compound	symmetry	case	functional	remark	result
breaking of the Si-O bond in a cluster model of SiO2, SiF3-OSi(OH)3, on reaction with H3PO4 in the aqueous phase	-	with 4 extra explicit water molecules and 1 M etchant, via an associative route	r2SCAN-D4/SMD//B3LYP-D4	this method missed its lab check; in ωB97M-V/SMD it lies below a neighboring minimum, so is no barrier from that side	ΔG_TS4 relative to the sum of the isolated reactants (H transfer, T = 25 °C) 25.2 kJ mol⁻¹
single Pd adatom at a B-type step on Pd(111)	-	-	transition-state theory on r2SCAN+rVV10 with PBEsol's prefactor	this method missed its lab check on barriers; the slab's magnetism may be an artefact; only a scale, as the barrier is under 3 kT	terrace site-to-site jump frequency per path at 250 °C 1e+11 s⁻¹; terrace site-to-site jump frequency per path at 400 °C 2e+11 s⁻¹
monoclinic HfO2	-	Mg–vacancy defect pair (MgHf–VO), on O bonded to 3 Hf at 2.08 Å on average, magnetization 0 μB per cell at charge 0 and 1 μB per cell at charge -1, not the lowest-energy form at charge 0	HSE06	such barriers missed their lab check, and real ones can be far lower	Marcus electron-capture barrier, q = 0 0.00 eV
GaInZnO4	R3m	S atom occupying an O lattice site (SO), ordered cell, site: O, coordination: 1 Ga + 3 Zn, charge: 0, defect conc.: 1E+20 cm-3	r2SCAN + T-matrix and Boltzmann transport	this method missed its lab check; the real, disordered material conducts heat much less well	defect contribution to the mean phonon scattering rate at 0.5 THz 0.0040 ns⁻¹; defect contribution to the mean phonon scattering rate at 1.5 THz 0.93 ns⁻¹
bixbyite In2O3	Ia-3	C on O's site next to Sn on In's site, charge 0, spin 1/2, on the In site with 6 O at a mean 2.18 Å, about C1 symmetry, nucleus: In with 1 C at 2.15 Å and 5 O at 2.19 to 2.29 Å, 2.15 Å from the atom with the most spin	r2SCAN on HSE06 geometries	-	e²Qq/h of ¹¹⁵In -319 MHz; spin density integrated over the atom's Voronoi cell 0.001 electrons
interstitial H near the interface of amorphous Al2O3 on ZnO(11-20)	-	z = 4.2 Å into a-Al2O3 (z = 0 at interface 2), nearest bonded atoms 1 O at q = +1 and 1 Al at q = -1	TASK	one site in one model; shallow levels aren't counted; includes a wider rearrangement of the stack	stable charge state q for E_F anywhere in the ZnO band gap 1 e
ZrHfO4	Pc	Ga–vacancy defect pair (GaHf–VO), 2Hf+1Zr-coordinated O site (mean 2.11 Å), net spin polarization 0 μB in the +1 charge state and 1 μB in the 0 charge state, +1 state taken in its metastable configuration	r²SCAN	one charge is never the lowest (negative U); this method missed its lab check	(+1/0) charge transition level above the VBM 3.24 eV; (+1/0) charge transition level below the CBM 1.23 eV
surface reaction HCOOH* → HCOO* + H* over Ru(0001) at a chd coverage of 1.9 per nm²	-	1.59 nm² cell, chd: 1,3-cyclohexadiene	harmonic transition-state theory on r2SCAN+rVV10//rev-vdW-DF2	the same calculation in rev-vdW-DF2 missed its lab check on clean surfaces' barriers	log10 k_f(200 °C) in s⁻¹ 13.0; log10 k_f(300 °C) in s⁻¹ 13.1; log10 k_f(400 °C) in s⁻¹ 13.1; log10(k_rev/s⁻¹) at 300 °C, per site at unit coverages -0.5
interstitially incorporated Ir in amorphous HfAl2O5	-	averaged over the lowest-energy site in each cell	r2SCAN+rVV10 on r2SCAN geometries	not checked against measurements; a learned potential made the glass	(+3/+2) charge transition level above the VBM 0.86 eV; (+2/+1) charge transition level above the VBM 1.66 eV; (+1/−1) charge transition level above the VBM 3.06 eV
gaseous W(C12H21N2)2(NtBu)O (C12H21N2 has SMILES Cc1c(C(C)(C)C)n[n-]c1C(C)(C)C)	-	from the solid, SG P-1, 4 formula units in the primitive cell, packing transferred from the Mo analogue (hypothetical)	rev-vdW-DF2	-	dipole moment magnitude 3.38 D; mean W-O bond length 1.741 Å; mean W-N bond length 2.078 Å
amorphous In-Ga-Zn oxide (In:Ga:Zn = 3:2:1)	-	O atom (bonded to 3 In; 3.76 Å from the defect) at an O vacancy holding one H (charge -1; as H on metal; the missing O was bonded to 1 In, 2 Ga and 1 Zn; nearest metals Ga at 1.8 Å, In at 1.9 Å, Ga at 2.3 Å, Zn at 2.3 Å and Ga at 3.5 Å)	HSE06 on r2SCAN geometries	such values missed their lab check; a learned potential made the glass; metals trap two of the electrons, and in HSE06 such forms are almost never as stable as charge +1	C_Q(¹⁷O) -4.99 MHz
α-cristobalite SiO2(101) with 4.9 single silanols per nm²	-	band of the bend of OH bonded to Hf and Si (the lower in wavenumber of 2 such; one mode per cell) at the reacting site before the step Hf-O-H* + InMe3 → Hf-O-InMe2* + CH4 (earlier: HfCl4 binds at O-H and loses Cl as HCl, then H2O replaces the grafted group's Cl with OH, releasing HCl (three times)), 1.6 nm² cell	PBEsol	not checked against measurements; less sure, as it couples to atoms that were held; rough, from few k-points	sum of the two in-plane components of the infrared intensity per cell 110 km/mol
clean wurtzite ZnO(10-10) slab	-	ordered monolayer of the carboxylic acid C12H24O3 (R-COOH → RCOO* + H*, R = 11-hydroxyundecyl, H* on a surface anion), areal density 3.98 nm⁻², 2-molecule supercell	rev-vdW-DF2	this kind of calculation missed its lab check	monolayer thickness (top atom of the uncoated surface to top atom of the molecules, excluding H) 12.1 Å
hydroxyl-terminated α-Al2O3(0001) (15.3 μ-OH/nm²)	-	band of the bend of OH bonded to two Al (the 3rd highest in wavenumber of 4 such; one mode per cell) at the reacting site after the step O-H* + MoF6 → O-MoF5* + HF, cell area 1.4 nm²	PBEsol	such values missed their lab check in r2SCAN+rVV10; the product may have lower forms	harmonic frequency 786 cm^-1
diamond (C)	-	Be–Mg defect pair (BeC–MgC), charge -1, spin 1/2, about Cs symmetry, nucleus: C with 4 C at 1.50 to 1.55 Å, 1.5 Å from the atom with the most spin, mean of 2 alike	r2SCAN on HSE06 geometries	in a test radical the isotropic part was over 25% off the all-electron value	¹³C Fermi contact term a -11.6 MHz; dipolar ¹³C hyperfine coupling constant T (A∥ = a_iso + 2T) 2.23 MHz
AlN(0001), with three F for every four top Al atoms	-	surface Al atom (bonded to F and 3 N; 1.7 Å below the adsorbate-free surface's top heavy atom; one of 2 alike) beside intact adsorbed TiCl4, coverage 1.00 per nm²	r2SCAN+rVV10	the slab has an unscreened polarization field; a bond of the surface opens	d(Al–F) 1.65 Å; smallest bonded Al–N distance 1.90 Å; maximum bond distance r_max(Al–N) 1.94 Å
gaseous AlF2Br	-	name: bromodifluoroaluminium	binary-encounter-Bethe (BEB) theory on Hartree-Fock orbitals with an ωB97M-V threshold	this method missed its lab check	peak value of the total electron ionisation cross-section Q_ion 7.48 Å²
the gas-phase protolysis Co(tmeda)Cl2 + CH3CH(CH3)OH → Co(CH3CH(CH3)O)(tmeda)Cl + HCl	-	tmeda: tetramethylethylenediamine	collision-limit rate theory on ωB97M-V//ωB97X-D3(BJ)	this method missed its lab check on rates; no saddle was found, and the real rate may be far lower	log10 of the upper-bound bimolecular rate constant in cm³/(molecule·s) at 100 °C (high-pressure limit) -23.7; log10 of the upper-bound bimolecular rate constant in cm³/(molecule·s) at 200 °C (high-pressure limit) -21.1; log10 of the upper-bound bimolecular rate constant in cm³/(molecule·s) at 300 °C (high-pressure limit) -19.4; log10 of the upper-bound bimolecular rate constant in cm³/(molecule·s) at 400 °C (high-pressure limit) -18.2
gaseous Mg(SH)	-	name: (sulfanyl)magnesium	binary-encounter-Bethe (BEB) theory on G0W0 levels//ωB97X-D3(BJ)	this method missed its lab check	peak value of the total electron ionisation cross-section Q_ion 8.50 Å²
amorphous In-Ga-Zn oxide (In:Ga:Zn = 1:3:6)	-	Zn atom (bonded to 4 O at 1.90 to 2.13 Å), defect-free, quenched sample 6	LAK on r2SCAN geometries	such values missed their lab check; a learned potential made the glass	⁶⁷Zn quadrupole coupling C_Q (eQV_zz/h) -25.0 MHz
amorphous oxide with a metal composition of In:Ga:Zn = 2:1:2	-	O atom (bonded to 3 In and 1 Ga; 3.44 Å from the defect) at an O vacancy (charge 0; the missing O was bonded to 1 In, 1 Ga and 1 Zn; nearest metals Ga at 1.6 Å, In at 1.6 Å, Zn at 2.0 Å, In at 3.3 Å and Zn at 3.4 Å)	LAK on r2SCAN geometries	such values missed their lab check; a learned potential made the glass	C_Q(¹⁷O) 2.41 MHz
interstitial H in amorphous In-Mg oxide (In:Mg = 5:1)	-	145-atom sample no. 3	r²SCAN	a learned potential made the glass; not checked against measurements	average relative energy across all O sites, with the most stable configuration found as zero, charge +1 0.85 eV; σ_E over all O sites, q = +1 0.40 eV
sinoite (Si2N2O)	-	Ni atom occupying a Si lattice site (NiSi), charge -2, spin 1, about C1 symmetry, nucleus: Si with 1 O at 1.57 Å and 3 N at 1.74 to 1.75 Å, 3.06 Å from the atom with the most spin	r2SCAN on HSE06 geometries	-	spin density integrated over the atom's Voronoi cell 0.006 electrons
rearranged hydroxylated hexagonal La2O3(0001) surface with OH groups, after substitution of Br for 10.0 OH per nm²	-	removal of one surface atom as LaBr3(g), 1.20 nm² surface cell	RPBE//r2SCAN+rVV10	not checked against measurements; a rebuilt layer, which a real surface needn't reach; an upper bound	removal energy of the most easily removed site found, with surface species providing any ligands 3.74 eV
initially bare Si0.5Ge0.5(100), with buckled dimers (p(2×2)), after adsorbing 13.1 Br per nm²	-	removal of one surface atom as GeBr2(g), 1.23 nm² cell	r2SCAN+rVV10	not checked against measurements; a rebuilt layer, which a real surface needn't reach; an upper bound; one random arrangement of the alloy	removal energy of the most easily removed site found, with surface species providing any ligands 1.17 eV
interstitial F at the Σ11 (113)[1-10] symmetric tilt grain boundary in fluorite NiSi2	-	one solute atom per 0.72 nm²	PBEsol	not checked against measurements; the cut leaves faces that lie above the crystal's plain ones	Rice-Wang strengthening energy per solute atom (positive = strengthening, negative = embrittling), solute in its most stable site on either fracture surface -1.02 eV
SiH3CH3 adsorbed on Ru/Si-terminated CsCl-type RuSi(110) precovered with 8.2 CH3 per nm²	-	surface cell area 0.97 nm²	rev-vdW-DF2	this method missed its lab check on clean surfaces; the surface itself rearranges; the layer rearranges into a higher form than its reference, and a lower one may exist; it may split as it lands	E_ads − E_ads(clean surface), positive if weaker 1.34 eV
H-terminated Ge(100)-(2×1) (one H per dimer atom)	-	etch step (*Ge)2(*GeH)Ge(NH2) + H2O(g) → (*Ge)2Ge(NH2)(OH) + *GeH2 (H2O breaking the Ge-Ge dimer bond), 1.28 nm² surface cell	HSE06-D3(BJ)//r2SCAN+rVV10	its k-points omit Γ, so the gap may be too wide	calculated thin-slab bandgap (before the etch step, surface states included) 1.75 eV; vacuum-referenced highest occupied eigenvalue of the slab prior to the step -4.94 eV; slab conduction band minimum (CBM) including surface states, relative to vacuum, before reaction -3.19 eV; calculated HOMO–LUMO gap of the thin slab at the transition state, including surface states 1.67 eV; calculated bandgap of the thin slab with surface states in the adsorbed-product configuration 1.85 eV
the first transition state in the aqueous cleavage of the Si-N bond of Si(CH3)(OH)2-NHSiH3 (a cluster model of SiCN) by water (helped by NH3)	-	3 further explicit waters, etchant at 1 mol/L, associative path; at this point: Si-O forms and H transfer	B3LYP-D4/C-PCM	-	silicon–nitrogen separation along the bond to the leaving group 1.738 Å; imaginary frequency magnitude 661 cm^-1; length of the forming Si–O bond 1.982 Å; angle between the incoming and leaving groups at the reaction center 85 °
IrSi	Pnma	S interstitial defect (S_i), lowest-energy site, S coordinated by 1 Si and 3 Ir, host Si pushed off lattice sites, S from H2S with H2 released	RPBE on rescaled r2SCAN geometries	not checked against measurements	solution energy E_sol excluding zero-point energy 3.20 eV; dissolution energy with r2SCAN zero-point correction 3.15 eV
Si(111):H (one H per top Si atom) after exchange of 5.2 H per nm² for Cl	-	one impact of a neutral 25 eV Ar atom, target at 0 K, bombarded at normal incidence, line of incidence 1.16 Å from Cl (2.0 Å above the surface) and 1.16 Å from Si (0.1 Å deep), depth zero at the highest host atom, negative on the vacuum side	r2SCAN molecular dynamics	one trajectory, not a mean	instantaneous penetration depth of the projectile at 34.8 fs -2.39 Å; instantaneous penetration depth of the projectile at 43.3 fs -1.92 Å; instantaneous penetration depth of the projectile at 79.4 fs -0.93 Å; instantaneous penetration depth of the projectile at 141 fs -1.91 Å; instantaneous penetration depth of the projectile at 231.5 fs -4.12 Å; instantaneous penetration depth of the projectile at 293.9 fs -5.85 Å
MnCl2(10-14)	-	reaction Mn* + Cl* + CH3SH(g) → Mn(SCH3)* + HCl(g) at a top Mn atom (originally bonded to 5 Cl), 1.58 nm² cell	r2SCAN+rVV10	not checked against measurements	reaction energy of the ligand uptake step 0.36 eV